## LaLiNBr (R3m, No. 160)
PET-OMAD-S+D3(BJ) (machine-learned potential) results
cell volume per atom: 20.3 Å^3/atom

## CdCaBaSe3 (Cmcm, No. 63)
DFT-r2SCAN results
formation energy per atom: -1.79 eV/atom

## MoGaO4F (P4/nmm, No. 129), under 12 GPa
DFT-PBEsol results
cell volume per atom: 11.9 Å^3/atom

## BiCu2LiS4 (I-42m, No. 121), (001) biaxial strain, ε = -0.75%
DFT-r2SCAN results
remark: without LO-TO splitting
maximum zone-center phonon frequency (no LO-TO splitting): 415 cm⁻¹